Computed values

reaction (CH3)2NNH2* + O* → CH3N(CH2)NH2* + OH* on the Mo(110) surface by RPBE//rev-vdW-DF2 → barrier height from the separately adsorbed reactants 1.47 eV
surface reaction Si2H6_ads + F_ads → SiH3SiH2_ads + HF_ads on Si-terminated Mo3Si(110) by RPBE//rev-vdW-DF2 (remark: an adsorbate has partly split) → barrier height from the separately adsorbed reactants 1.37 eV